Simulation summary

According to DFT (LDA), magnesium metastannate (Pm-3m, #221) has a bulk modulus B<sub>0</sub> of 179 GPa. According to rigid-ion Morse (force field), ordered Ge<sub>0.25</sub>Si<sub>0.75</sub>O<sub>2</sub> (Immm, #71) has a bulk modulus B<sub>0</sub> of 295 GPa. At the DFT-PBEsol level, Al<sub>3</sub>AgNa<sub>2</sub>O<sub>6</sub> (C2/c, #15) shows a bulk modulus B<sub>0</sub> of 147 GPa. According to PET-OMat-S (machine-learned potential), FeMnCr<sub>2</sub> (P4/mmm, #123) has a bulk modulus B<sub>0</sub> of 159 GPa. According to SevenNet-l3i5 (machine-learned potential), LiPb2ReO6 (Fm-3m) has a bulk modulus B<sub>0</sub> of 78 GPa. According to MACE-MPA-0 (machine-learned potential), SnHfGeSiS<sub>8</sub> (P2, #3) has a bulk modulus B<sub>0</sub> of 30 GPa. At the PET-OMAD-S (machine-learned potential) level, ordered Ge<sub>0.2</sub>Si<sub>0.8</sub>C (R3m, #160) shows a bulk modulus B<sub>0</sub> of 206 GPa. According to PET-OMat-S (machine-learned potential), Mn<sub>3</sub>Pt<sub>2</sub>Fe<sub>3</sub> (P-4m2, #115) (remark: not the ground state) has a bulk modulus B<sub>0</sub> of 111 GPa.